First-principles data

r2SCAN+rVV10 predicts that trigonal C₆H₁₆ClN in P31c, No. 159 has an electrons per atom (filled shells, C 2p) of 3.1, a band centre from the valence band top (filled shells, C 2p) of -4.44 eV, an electrons per atom (filled shells, H 1s) of 0.7, a band centre from the valence band top (filled shells, H 1s) of -4.82 eV, an electrons per atom (filled shells, N 2p) of 3.4 and a band centre from the valence band top (filled shells, N 2p) of -6.80 eV.

r2SCAN predicts that tetragonal In1 P2 Pd7 in I4/mmm, No. 139 has an electrons per atom (filled shells, Pd 4d) of 9.2, a band centre from the Fermi level (filled shells, Pd 4d) of -3.43 eV, an electrons per atom (filled shells, In 5s) of 1.2, a band centre from the Fermi level (filled shells, In 5s) of -6.19 eV, an electrons per atom (filled shells, In 5p) of 2.0 and a band centre from the Fermi level (filled shells, In 5p) of -3.77 eV.

r2SCAN predicts that tetragonal Ca2 Mg1 Pt3 Si4 in P-4m2, No. 115 has an absorption of a small sphere in water (400 to 700 nm) of 30 μm²/μm³ and an absorption of a small sphere in water (700 to 1350 nm) of 5.9 μm²/μm³.

r2SCAN shifted to the HSE06 gap gives tetragonal Cu6 Mn1 S8 Ta1 in P-4m2, No. 115 a refractive index at long wavelengths of 2.86, an electronic permittivity of 8.19, a refractive index at 589 nm of 2.53, a birefringence at long wavelengths of 0.092, a birefringence at 589 nm of 0.056 and an onset of direct absorption at 1 per μm of 1.17 eV.